DFT results

At the r2SCAN level, RbCoO6I (P312) shows a maximum spin magnetic moment on a single atom of 0.679 μB.
At the MACE-MPA-0+D3(BJ) (machine-learned potential) level, SrSc2HfO6 (P4/mmm) shows a cell volume per atom of 12.7 A^3/atom.
According to PBEsol, Ti8Ru3Pd (P4/mmm) has a ΔH_f of -0.51 eV per atom.
At the r2SCAN level, Cr2TiTaN4 (Cm) shows a magnetic moment of 0.00 μB per atom.